DFT results

Formula & Symmetry & Theory & Result \\
\hline
Cu$_{3}$Sn & R-3m, No. 166 & DFT (r2SCAN) & resistivity times mean free path along worst axis 15.4 ×10⁻¹⁶ Ω m² \\
LaMg6Ag & R-3m & DFT (r2SCAN) & resistivity times mean free path along worst axis 20.8 ×10⁻¹⁶ Ω m² \\
NiPdCu4 & P4/mmm & DFT (r2SCAN) & resistivity times mean free path along worst axis 10.7 ×10⁻¹⁶ Ω m² \\
Ba$_{5}$Pt$_{3}$Sr & P2/m, No. 10 & DFT (r2SCAN) & resistivity times mean free path along worst axis 71.7 ×10⁻¹⁶ Ω m² \\
CaISbYb & R3m, No. 160 & r2SCAN+rVV10 & resistivity times mean free path along worst axis 415 ×10⁻¹⁶ Ω m² \\
GaPt$_{4}$Sr$_{2}$Zn$_{3}$ & P-4m2, No. 115 & DFT (r2SCAN) & resistivity times mean free path along worst axis 29.6 ×10⁻¹⁶ Ω m² \\
LaSb$_{2}$Zn$_{2}$ & Cmcm, No. 63 & DFT (r2SCAN) & resistivity times mean free path along worst axis 242 ×10⁻¹⁶ Ω m² \\
GaGd & Cmcm, No. 63 & DFT (r2SCAN) & resistivity times mean free path along worst axis 29.2 ×10⁻¹⁶ Ω m²; spin polarisation of current 26 % \\
AgAuTi$_{2}$ & Pmma, No. 51 & DFT (r2SCAN) & resistivity times mean free path along worst axis 27.6 ×10⁻¹⁶ Ω m² \\
GaS$_{5}$Sc$_{7}$ & Cmcm, No. 63 & DFT (r2SCAN) & resistivity times mean free path along worst axis 33.4 ×10⁻¹⁶ Ω m² \\
CuFePt$_{2}$ & R-3m, No. 166 & DFT (r2SCAN) & resistivity times mean free path along worst axis 14.1 ×10⁻¹⁶ Ω m²; spin polarisation of current 17 % \\
B$_{4}$Mo$_{3}$TiV$_{2}$ & Amm2, No. 38 & DFT (r2SCAN) & resistivity times mean free path along worst axis 21.8 ×10⁻¹⁶ Ω m² \\